Calculated properties

| Compound | System | Functional | Remark | Result |
|---|---|---|---|---|
| LiNbO3-type lithium tantalate | lithium-site titanium, dopant-favourable growth limit, (Δμ_Ti, Δμ_Li) = (-1.37, -1.51) eV with respect to the elements | r2SCAN with HSE06 band edges | not checked against measurements | formation energy with Fermi level at valence band top (charge +3) -12.01 eV; formation energy with Fermi level at valence band top (charge +2) -8.12 eV; formation energy with Fermi level at valence band top (charge +1) -3.55 eV; formation energy with Fermi level at valence band top (charge 0) 1.32 eV; formation energy with Fermi level at valence band top (charge -1) 6.40 eV; formation energy with Fermi level in mid gap -3.85 eV |
| alpha-gallia | potassium interstitial | hybrid DFT (HSE06) | a lower state may be missing; this method missed its lab check | highest stable charge 1 e; lowest stable charge 0.00 e |
| Si-terminated C49-TiSi2(021) slab (cell edges a < c < b) with adsorbed SiBrCl3 | - | detailed balance with unit sticking on r2SCAN+rVV10//rev-vdW-DF2 | the same calculation in rev-vdW-DF2 missed its lab check on binding energies | log10 of the desorption rate constant in s⁻¹ (200 °C) 13.0; log10 of the desorption rate constant in s⁻¹ (300 °C) 13.5; log10 of the desorption rate constant in s⁻¹ (400 °C) 13.9 |
| Pca2₁ HfO2 with 3.12% Sr on cation sites, compensated by vacancies on 1.56% of O sites | σ = 0, one Hf31SrO63 SQS supercell, coherent polarization reversal with polar/spacer layer exchange | r2SCAN+rVV10 | this method missed its lab check; another path to the same state is lower; real films switch at far lower fields | intrinsic coercive field from the path's steepest slope (forward) 17.4 MV/cm; intrinsic coercive field from the path's steepest slope (backward) 15.6 MV/cm |